crystal  case  method  remark  initial-state In 1s binding-energy shift (relative to its element's mean in the defect-free film) [eV]  initial-state In 1s binding-energy shift (relative to the same atom without the defect) [eV]
a-InGaZnO4 (cooling rate 270 K/ps)  In atom (bonded to 6 O; 3.80 Å from the defect) at an O vacancy (charge +2; the missing O was bonded to 1 In, 2 Ga and 1 Zn; nearest metals Ga at 2.1 Å, In at 2.2 Å, Ga at 2.3 Å, Zn at 2.4 Å and Ga at 3.6 Å)  DFT-r2SCAN  not checked against measurements; a learned potential made the glass; without the cell's charged background, about 0.2 eV higher per unit of positive charge; with the core hole its sign may differ  0.38  0.37